Calculated properties

bare α-MoO$_3$(010), recoil ejection of O from the surface, O atom 1.95 Å below the topmost atom, with 2 O-Mo bonds to the surface, recoil along the outward surface normal, 1.29 nm² cell, 0 K | r²SCAN | pre-kick mean O-Mo bond length to the surface: 1.97 Å | Bader charge on the kicked O atom before the kick: -0.86 e | pre-recoil average Bader net charge of the molybdenum atoms bonded to it: 2.46 e